Calculated properties

NbW2B6 in No. 166 by RPA@r2SCAN -> NbB2–WB2 mixing energy (P6/mmm endmembers as reference) -14.86 meV atom⁻¹